First-principles data

| Crystal | Symmetry | System | Method | Distance between the W-W neighbours that the load stretches most (at 0% tensile strain) [Å] | Distance between the W-W neighbours that the load stretches most (at 1% tensile strain) [Å] | Distance between the W-W neighbours that the load stretches most (at 2.5% tensile strain) [Å] | Distance between the W-W neighbours that the load stretches most (at 5% tensile strain) [Å] | Distance between the W-W neighbours that the load stretches most (at 7.5% tensile strain) [Å] | Distance between the W-W neighbours that the load stretches most (at 10% tensile strain) [Å] |
|---|---|---|---|---|---|---|---|---|---|
| W | Pm-3n | A15 structure, in tension along [110], other stresses relaxed | r2SCAN meta-GGA | 2.823 | 2.849 | 2.887 | 2.951 | 3.013 | 3.073 |